Relaxed structures from a DFT study of these cases:
- Si2Cl6 adsorbed on a full inhibitor layer of aniline (bound by aniline → C6H6N* + ½ H2; 5.4 per nm²) on bare Cu(111)
- the reaction [C6H6N]* + Si2Cl6 → Cl* + [C6H6N]Si(SiCl3)Cl2 at a full inhibitor layer of aniline (bound by aniline → C6H6N* + ½ H2; 5.4 per nm²) on bare Cu(111)
- the reaction Si2Cl6 → Si(SiCl3)Cl2* + Cl* at a full inhibitor layer of aniline (bound by aniline → C6H6N* + ½ H2; 5.4 per nm²) on bare Cu(111)
- the reaction Si2Cl6 → Si2Cl5* + Cl* at a full inhibitor layer of aniline (bound by aniline → C6H6N* + ½ H2; 5.4 per nm²) on bare Cu(111)
- Si2Cl6 adsorbed on a full inhibitor layer of aniline (bound by aniline → C6H6N* + ½ H2; 5.4 per nm²), less one molecule per cell, on bare Cu(111)
- the reaction Si2Cl6 → Si(SiCl3)Cl2* + Cl* at a full inhibitor layer of aniline (bound by aniline → C6H6N* + ½ H2; 5.4 per nm²), less one molecule per cell, on bare Cu(111)
- the reaction Si2Cl6 → Si2Cl5* + Cl* at a full inhibitor layer of aniline (bound by aniline → C6H6N* + ½ H2; 5.4 per nm²), less one molecule per cell, on bare Cu(111)
- the reaction [C6H6N]* + Si2Cl6 → Cl* + [C6H6N]Si(SiCl3)Cl2 at a full inhibitor layer of aniline (bound by aniline → C6H6N* + ½ H2; 5.4 per nm²), less one molecule per cell, on bare Cu(111)

They can include metastable forms and reference structures, such as a clean host or a free molecule. Learned potentials proposed many of the starting structures, and made any amorphous part.

A slab (C42Cl6Cu108H42N7Si2), relaxed in r2SCAN+rVV10 with the first 54 atoms held:
207
Lattice="13.0813 0 0 -6.5407 11.3288 0 0 0 30" pbc="T T F"
Cu 2.907 0 6
Cu 7.267 0 6
Cu 11.628 0 6
Cu 0.727 1.259 6
Cu 5.087 1.259 6
Cu 9.448 1.259 6
Cu -1.454 2.518 6
Cu 2.907 2.518 6
Cu 7.267 2.518 6
Cu 0.727 3.776 6
Cu 5.087 3.776 6
Cu 9.448 3.776 6
Cu -1.454 5.035 6
Cu 2.907 5.035 6
Cu 7.267 5.035 6
Cu -3.634 6.294 6
Cu 0.727 6.294 6
Cu 5.087 6.294 6
Cu -1.454 7.553 6
Cu 2.907 7.553 6
Cu 7.267 7.553 6
Cu -3.634 8.811 6
Cu 0.727 8.811 6
Cu 5.087 8.811 6
Cu -5.814 10.07 6
Cu -1.453 10.07 6
Cu 2.907 10.07 6
Cu 1.454 0 8.056
Cu 5.814 0 8.056
Cu 10.174 0 8.056
Cu -0.727 1.259 8.056
Cu 3.634 1.259 8.056
Cu 7.994 1.259 8.056
Cu 1.454 2.518 8.056
Cu 5.814 2.518 8.056
Cu 10.174 2.518 8.056
Cu -0.727 3.776 8.056
Cu 3.634 3.776 8.056
Cu 7.994 3.776 8.056
Cu -2.907 5.035 8.056
Cu 1.454 5.035 8.056
Cu 5.814 5.035 8.056
Cu -0.727 6.294 8.056
Cu 3.634 6.294 8.056
Cu 7.994 6.294 8.056
Cu -2.907 7.553 8.056
Cu 1.454 7.553 8.056
Cu 5.814 7.553 8.056
Cu -5.087 8.811 8.056
Cu -0.727 8.811 8.056
Cu 3.634 8.811 8.056
Cu -2.907 10.07 8.056
Cu 1.454 10.07 8.056
Cu 5.814 10.07 8.056
Cu 6.543 1.211 10.096
Cu 10.905 1.221 10.091
Cu 2.159 1.286 10.099
Cu -0.013 2.496 10.091
Cu 4.339 2.496 10.093
Cu 8.711 2.526 10.069
Cu 2.178 3.778 10.123
Cu 6.48 3.753 10.109
Cu 10.891 3.763 10.078
Cu 4.319 4.996 10.14
Cu 8.719 5.035 10.113
Cu 0.003 5.059 10.095
Cu -2.212 6.286 10.106
Cu 2.19 6.312 10.139
Cu 6.556 6.277 10.103
Cu 4.37 7.536 10.085
Cu -2.186 8.795 10.087
Cu 2.182 8.793 10.097
Cu -4.378 10.031 10.094
Cu 4.396 10.045 10.096
Cu -2.181 11.294 10.066
Cu 2.149 11.323 10.064
Cu 6.549 11.305 10.093
Cu -4.354 7.552 10.155
Cu 0.031 7.552 10.15
Cu 6.548 8.764 10.178
Cu -0.02 10.041 10.152
Cu 2.873 0.042 11.992
Cu 2.938 10.146 12.001
Cu 5.096 1.193 12.052
Cu 9.445 1.279 12.069
Cu 7.271 2.448 12.058
Cu 11.585 2.529 12.096
Cu 0.661 3.744 12.068
Cu 9.447 3.754 12.147
Cu 7.266 4.908 12.086
Cu -1.491 5.014 12.097
Cu 5.109 6.206 12.059
Cu -1.43 7.505 12.066
Cu 11.618 0.019 12.158
Cu 0.708 1.278 12.16
Cu 2.88 2.477 12.23
Cu 2.803 5.089 12.19
Cu -3.625 6.3 12.242
Cu 3.01 7.623 12.163
Cu -3.604 8.828 12.198
Cu 0.795 8.818 12.226
Cu 5.146 8.775 12.205
Cu -5.794 10.043 12.153
Cu -1.505 10.035 12.176
Cu 0.723 11.317 12.233
Cu 5.036 3.688 12.253
Cu 0.696 6.298 12.254
Cu 7.272 7.462 12.257
N 3.877 3.16 13.838
H 6.821 4.708 13.836
N 4.017 8.312 13.802
N -2.673 9.674 13.82
N 0.798 10.154 13.837
N 1.788 5.873 13.868
N 8.276 7.022 13.893
H 5.799 1.261 14.149
H 0.036 3.826 14.125
H 3.287 3.933 14.144
H 4.606 5.7 14.107
H 2.346 6.682 14.139
H -1.315 7.341 14.14
H 3.642 9.201 14.131
H -3.127 10.55 14.08
Cl -6.502 11.292 14.058
H 9.204 0.748 14.159
H -0.092 9.81 14.197
C 7.745 4.71 14.445
H -4.44 7.851 14.355
C 8.328 5.954 14.767
C 4.597 7.692 14.924
C 9.098 0.077 15.013
C 4.209 2.449 15.006
H 7.499 2.642 14.965
C 4.851 6.32 14.972
C -2.315 9.051 15.024
C 1.623 10.364 14.957
C 5.239 1.505 15.057
C 0.423 4.223 15.068
C 1.324 5.295 15.055
C -1.596 7.85 15.068
C 7.983 3.576 15.224
C 9.001 6.042 15.995
H 4.727 9.52 16.041
H 5.469 4.639 16.146
C 5.312 5.71 16.131
C 4.882 8.449 16.068
H 0.748 8.757 16.087
C 1.456 9.577 16.111
C 9.807 0.348 16.177
H 10.517 1.168 16.181
C 3.533 2.74 16.2
H -0.723 2.841 16.223
H 2.716 3.447 16.184
H -3.237 10.567 16.247
H 6.453 0.238 16.283
C 5.63 0.94 16.263
C -0.022 3.667 16.258
C 1.763 5.792 16.298
H -0.747 6.306 16.267
H 2.46 6.623 16.321
H -3.712 7.007 16.317
C -1.254 7.259 16.274
C -2.68 9.634 16.252
C 8.754 3.664 16.371
C 9.226 4.918 16.768
H 8.922 2.787 16.982
C 5.321 7.837 17.232
C 5.532 6.46 17.278
C 2.138 9.874 17.279
C 3.042 10.933 17.327
C 4.99 1.282 17.449
C 3.927 2.177 17.402
C 0.423 4.163 17.481
C 1.319 5.23 17.486
C -1.582 7.867 17.48
C -2.298 9.061 17.456
Cl 0.595 0.388 17.609
H 9.786 5.021 17.691
H 5.482 8.44 18.119
H 5.857 5.98 18.192
H 7.858 8.991 18.175
H 1.967 9.265 18.161
H 3.571 11.165 18.242
H 3.397 2.452 18.307
H 5.311 0.846 18.387
H 0.079 3.723 18.409
H 1.681 5.633 18.425
H -1.302 7.407 18.42
H -2.565 9.554 18.384
H 8.218 6.759 18.509
N -5.218 9.283 19.144
Si -5.547 10.923 19.441
C 8.305 6.95 19.573
C 8.139 8.253 20.05
H 8.681 4.906 20.067
Cl 11.287 1.696 20.235
Cl 2.565 0.572 20.33
C 8.563 5.912 20.454
Cl 4.374 9.748 20.672
Si 5.684 11.306 20.833
C -4.838 8.496 21.422
C 8.662 6.151 21.821
H -4.94 9.501 21.815
C 8.5 7.447 22.295
H 8.863 5.338 22.507
Cl 12.744 0.194 22.793
H 8.577 7.652 23.356

A slab (C36ClCu108H36N6), relaxed in r2SCAN+rVV10 with the first 54 atoms held:
187
Lattice="13.0813 0 0 -6.5407 11.3288 0 0 0 30" pbc="T T F"
Cu 2.907 0 6
Cu 7.267 0 6
Cu 11.628 0 6
Cu 0.727 1.259 6
Cu 5.087 1.259 6
Cu 9.448 1.259 6
Cu -1.454 2.518 6
Cu 2.907 2.518 6
Cu 7.267 2.518 6
Cu 0.727 3.776 6
Cu 5.087 3.776 6
Cu 9.448 3.776 6
Cu -1.454 5.035 6
Cu 2.907 5.035 6
Cu 7.267 5.035 6
Cu -3.634 6.294 6
Cu 0.727 6.294 6
Cu 5.087 6.294 6
Cu -1.454 7.553 6
Cu 2.907 7.553 6
Cu 7.267 7.553 6
Cu -3.634 8.811 6
Cu 0.727 8.811 6
Cu 5.087 8.811 6
Cu -5.814 10.07 6
Cu -1.453 10.07 6
Cu 2.907 10.07 6
Cu 1.454 0 8.056
Cu 5.814 0 8.056
Cu 10.174 0 8.056
Cu -0.727 1.259 8.056
Cu 3.634 1.259 8.056
Cu 7.994 1.259 8.056
Cu 1.454 2.518 8.056
Cu 5.814 2.518 8.056
Cu 10.174 2.518 8.056
Cu -0.727 3.776 8.056
Cu 3.634 3.776 8.056
Cu 7.994 3.776 8.056
Cu -2.907 5.035 8.056
Cu 1.454 5.035 8.056
Cu 5.814 5.035 8.056
Cu -0.727 6.294 8.056
Cu 3.634 6.294 8.056
Cu 7.994 6.294 8.056
Cu -2.907 7.553 8.056
Cu 1.454 7.553 8.056
Cu 5.814 7.553 8.056
Cu -5.087 8.811 8.056
Cu -0.727 8.811 8.056
Cu 3.634 8.811 8.056
Cu -2.907 10.07 8.056
Cu 1.454 10.07 8.056
Cu 5.814 10.07 8.056
Cu 6.542 1.212 10.103
Cu 10.904 1.213 10.093
Cu 2.159 1.283 10.1
Cu -0.013 2.491 10.089
Cu 4.343 2.497 10.1
Cu 8.708 2.516 10.063
Cu 2.18 3.773 10.121
Cu 6.48 3.753 10.108
Cu 10.895 3.76 10.067
Cu 4.317 4.995 10.142
Cu 8.72 5.034 10.097
Cu 0.007 5.056 10.091
Cu -2.214 6.283 10.108
Cu 2.19 6.31 10.138
Cu 6.548 6.285 10.093
Cu 4.366 7.536 10.087
Cu -2.183 8.793 10.082
Cu 2.179 8.792 10.1
Cu -4.378 10.032 10.092
Cu -0.017 10.041 10.149
Cu 4.396 10.04 10.1
Cu -2.179 11.298 10.068
Cu 2.148 11.322 10.068
Cu 6.549 11.299 10.096
Cu -4.355 7.55 10.155
Cu 0.032 7.55 10.155
Cu 6.548 8.76 10.19
Cu 2.875 0.044 11.995
Cu 2.933 10.146 12.005
Cu 5.097 1.199 12.067
Cu 9.44 1.279 12.078
Cu 7.271 2.476 12.07
Cu 11.585 2.519 12.089
Cu 0.669 3.733 12.062
Cu 9.448 3.746 12.1
Cu 7.239 4.937 12.065
Cu -1.483 5.003 12.082
Cu 5.106 6.21 12.062
Cu -1.428 7.504 12.069
Cu 7.258 0.005 12.239
Cu 11.615 0.012 12.165
Cu 0.714 1.27 12.162
Cu 2.9 2.477 12.231
Cu 2.801 5.081 12.191
Cu 9.458 6.267 12.241
Cu 2.998 7.617 12.163
Cu -3.599 8.826 12.176
Cu 0.79 8.823 12.237
Cu 5.143 8.764 12.222
Cu -1.503 10.041 12.162
Cu 7.29 10.027 12.162
Cu 5.07 3.705 12.273
Cu 0.696 6.3 12.254
Cu 7.274 7.435 12.282
N 3.933 3.157 13.833
N 3.987 8.307 13.802
N -2.674 9.638 13.797
N 0.752 10.168 13.835
H 8.141 4.212 13.941
N 1.765 5.828 13.866
N 8.44 6.903 13.864
H -0.054 3.829 14.04
H 4.718 5.709 14.04
H 3.293 3.892 14.135
H -1.658 7.136 14.143
H 3.593 9.187 14.134
H -3.1 10.525 14.062
Cl -6.511 11.277 14.055
H 9.18 0.736 14.221
H 2.33 6.621 14.165
H -4.377 7.83 14.191
H -0.155 9.843 14.169
H 6.248 1.848 14.349
C 8.27 4.691 14.918
C 4.844 6.306 14.948
C 4.512 7.663 14.939
C 4.289 2.46 15.008
C 0.351 4.17 14.998
C 1.28 5.217 15.029
C 8.387 6.082 15
C -2.275 9.029 15
C 1.527 10.383 14.987
C 9.014 0.083 15.08
C -1.746 7.734 15.055
C 5.533 1.842 15.173
H 8.253 2.812 15.932
H 2.425 2.912 15.977
C 8.334 3.886 16.043
C 3.404 2.466 16.098
H -0.833 2.768 16.087
H 5.48 4.609 16.088
C 5.243 5.665 16.111
C 4.664 8.379 16.133
H 0.577 8.793 16.082
H 4.454 9.441 16.136
C 1.29 9.608 16.137
C -0.112 3.574 16.161
C -2.426 9.728 16.208
H -2.825 10.736 16.189
C 9.659 0.362 16.28
H 10.363 1.185 16.32
C 1.722 5.655 16.291
H -1.041 6.132 16.277
C 8.521 6.642 16.278
C -1.403 7.151 16.264
C 5.903 1.314 16.405
H 2.435 6.471 16.351
H 8.602 7.719 16.378
H 6.883 0.869 16.521
C 3.784 1.951 17.327
C 8.497 4.454 17.302
C 5.325 6.374 17.303
C 5.051 7.738 17.299
C 1.919 9.903 17.334
C 0.341 4.009 17.402
C 8.58 5.839 17.404
C -2.06 9.149 17.414
C 2.83 10.954 17.422
C 5.045 1.386 17.495
C 1.261 5.055 17.452
C -1.548 7.857 17.454
H 3.087 2.001 18.156
H 8.549 3.827 18.183
H 5.628 5.871 18.212
H 5.143 8.316 18.213
H 1.695 9.299 18.207
H -0.021 3.548 18.312
H -2.18 9.721 18.327
H 1.627 5.411 18.408
H 8.699 6.307 18.375
H -1.278 7.395 18.396
H 3.316 11.186 18.362
H 5.355 0.995 18.456

A molecule (C6Cl5H6NSi2), relaxed in r2SCAN+rVV10:
20
C6Cl5H6NSi2
N 0.027 0.463 -1.568
C 0.484 -0.467 -0.625
C 0.447 -1.833 -0.911
C 0.867 -2.755 0.035
C 1.319 -2.335 1.282
C 1.363 -0.977 1.564
C 0.962 -0.044 0.618
H -0.163 0.079 -2.482
H 0.076 -2.168 -1.873
H 0.832 -3.811 -0.202
H 1.639 -3.059 2.021
H 1.724 -0.631 2.525
H 1.046 1.014 0.84
Si -0.542 2.038 -1.25
Cl -2.954 0.299 0.72
Si -2.023 2.106 0.569
Cl -1.099 2.535 2.336
Cl -3.423 3.548 0.225
Cl -1.532 2.601 -2.945
Cl 0.947 3.397 -0.882
